| Crystal | Case | Functional | Remark | Average bond length in cation layer 7 from the positive polar surface [Å] | Average bond length in cation layer 8 from the positive polar surface [Å] |
|---|---|---|---|---|---|
| free-standing (001) slab of polar orthorhombic (Pca21) Hf0.5Zr0.5O2 with 8 cation layers | polar c axis, alternating Hf and Zr planes, relaxed in-plane lattice parameters, as-cut areas used, clean surfaces labeled by the as-cut polarization | r2SCAN+rVV10 | not checked against measurements; the film left that phase as it relaxed, and what it became depends on the search | 2.112 | 2.070 |